Simulation summary

With PBEsol (partly with r2SCAN force constants) + T-matrix and Boltzmann transport, we obtain for Zr on C's site in 3C-SiC (F-43m) (charge +2, Zr relaxed off the site, like an interstitial beside a vacancy, no free-carrier scattering, 1e20 defects/cm³) (remark: the same calculation in r2SCAN missed its lab check on dopants that give free carriers; the defect's scattering is probably a little low; may not be converged in the phonon mesh; from a small supercell, whose images affect the defect strongly) a lattice thermal conductivity κ_L at room temperature for a boundary mean free path of 20 nm of 23.0 W/(m·K), a lattice thermal conductivity κ_L at room temperature for a boundary mean free path of 100 nm of 40.6 W/(m·K) and a lattice thermal conductivity κ_L at room temperature for a boundary mean free path of 1000 nm of 60.9 W/(m·K).